Calculated properties

polar o-phase (Pca21) Hf0.5Zr0.5O2 (111) layer between two grounded Pt (111) contacts, 6 cation planes thick, ordered alloy, fcc Pt strained to fit the film, abrupt single-domain model, polarization counted from cubic fluorite, with 1/2 O removed and 1/2 N added for each outermost cation at its top interface, polarized toward the top interface, at the interface that the polarization points toward by r²SCAN+rVV10 (remark: not checked against measurements; an electrode reconstructed) => areal density of N(film)–Pt(electrode) contacts 8.8 per nm², min. contact length (film N to electrode Pt) 2.07 Å, average length of interfacial contacts between N atoms of the film and Pt atoms of the electrode 2.09 Å, areal density of O(film)–Pt(electrode) contacts 2.2 per nm², min. contact length (film O to electrode Pt) 2.08 Å, average length of interfacial contacts between O atoms of the film and Pt atoms of the electrode 2.08 Å